We ran r²SCAN on NaLi2CeSb2 in P-3m1 and found that its field gradient Vzz (Na) is -0.157 ×10²¹ V/m², its field gradient's asymmetry (Na) is 0.00, its quadrupole coupling size (Na) is 0.396 MHz, its highest NQR line (Na) is 0.198 MHz, its field gradient Vzz (Li) is 0.042 ×10²¹ V/m² and its field gradient's asymmetry (Li) is 0.00.